formula  system  theory  mean length of the C-Pt bonds to the surface [Å]  mean Bader charge of a molecule's largest adsorbed fragment [e]  change in the cell's dipole moment from the uninhibited surface (positive if its positive end points outward) [e Å]
clean Pt(111)  full inhibitor layer of ethanol (bound by EtOH → C2H5O* + ½ H2), grafting density 4.2 molecules/nm², 1.67 nm² simulation cell  r²SCAN+rVV10  2.08  0.05  1.24